Calculations on the etch step (*O)3SiBr + HF(g) → (*O)2SiBrF + *OH (HF breaking the Si-O back bond) on α-cristobalite SiO2(101) with 4.9 single silanols per nm² (1.63 nm² cell) with transition-state theory on HSE06-D3(BJ)//r2SCAN+rVV10 (remark: r2SCAN+rVV10 missed its lab check on barriers) yield a log10 of the forward rate per vacant site (s⁻¹) from the gas at a reactant partial pressure of 1 Torr and 25 °C of -15.4, a log10 of the forward rate per vacant site (s⁻¹) from the gas at a reactant partial pressure of 1 Torr and 250 °C of -7.9, a log10 of the forward rate per vacant site (s⁻¹) from the gas at a reactant partial pressure of 1 Torr and 600 °C of -3.8, a log10 of the rate constant in s⁻¹ for reaction from the adsorbed state at 25 °C of -14.4, a log10 of the rate constant in s⁻¹ for reaction from the adsorbed state at 250 °C of -3.0 and a log10 of the rate constant in s⁻¹ for reaction from the adsorbed state at 600 °C of 3.1.